crystal & case & functional & remark & result \\
\hline
gallium nitride GaN & nearest-neighbor V_N–Be_Ga pair, spin-polarized, total moment 1 μB at charge state +1 and 0 μB at charge state 0 & DD-r2SCAN & one charge is never the lowest (negative U); from an extrapolated curve; such barriers missed their lab check, and real ones can be far lower & classical hole-capture energy barrier from the crossing of the configuration-coordinate curves, initial charge 0 0.02 eV \\
Q³ α-cristobalite SiO2(101) surface (4.9 SiOH nm⁻²) & band of the antisymmetric C-H stretch of CH3 bonded to Si (4 modes per cell) at the reacting site after the step O-H* + SiMe3(OEt) → O-SiMe2(OEt)* + CH4, lateral cell size 1.6 nm² & rev-vdW-DF2 & the product may have lower forms & average bond length for the stretching mode 1.102 Å \\
amorphous InGaZnO_x (In/Ga/Zn molar ratio 1/2/1) & Zn atom (bonded to 4 O; 3.97 Å from the defect) at an O vacancy (charge 0; the missing O was bonded to 2 Ga and 1 Zn; nearest metals Zn at 1.6 Å, Ga at 1.7 Å, Ga at 2.3 Å, Ga at 2.8 Å and Zn at 3.7 Å) & LAK on r2SCAN geometries & such values missed their lab check; a learned potential made the glass & ⁶⁷Zn C_Q 19.7 MHz \\
F-43m BAs with [C_As] = 2.3×10²¹ cm⁻³ (6.25% of As sites) & periodic dopants in charge state q = 0, undoped lattice parameters from r2SCAN, w/o SOC & r2SCAN & the same calculation in HSE06 missed its lab check & theoretical Eg(doped) − Eg(undoped), taken between host-like band edges 0.004 eV \\